Calculated properties

Task: estimate the DD-PBE0 on HSE06 geometries result for W on Ga's site in wurtzite GaN (P63mc) (charge +1, spin 1, about C3v symmetry, nucleus: Ga with 4 N at 1.94 to 1.98 Å, 3.28 Å from the atom with the most spin, mean of 3 alike).
Answer: ⁶⁹Ga nuclear quadrupole coupling eQV_zz/h 10.3 MHz and local spin population from Voronoi analysis 0.015 electrons